| Formula | Symmetry | Theory | E_form [eV/atom] |
|---|---|---|---|
| monoclinic CoPd₂ | C2/m | DFT (r2SCAN) | 0.01 |
| monoclinic TlScGeSe₃ | P2₁/m | r²SCAN+rVV10 | -1.04 |
| PuOs2Si2 | I4/mmm | DFT (r2SCAN) | -0.67 |
| trigonal K₂PtC₂ | P3̄m1 | DFT (r2SCAN) | -0.18 |
| monoclinic GaSiSe₃ | C2/m | r²SCAN+rVV10 | -0.50 |
| cubic FrTaN₂ | Fd3̄m | DFT (r2SCAN) | -1.08 |
| tetragonal V₅B₂S | I4/mcm | DFT (r2SCAN) | -0.85 |
| triclinic C₂₀H₁₂Br₅I | P1̄ | r²SCAN+rVV10 | 0.06 |
| Fe4RhPd5 | C2/m | DFT (r2SCAN) | -0.12 |
| monoclinic Sr₂La₂CoFeO₈ | Pm | r²SCAN+U | -2.81 |
| tetragonal Y₅RhPd₄ | P4/mmm | DFT (r2SCAN) | -0.89 |
| monoclinic Cu₇Ag | C2/m | DFT (r2SCAN) | 0.06 |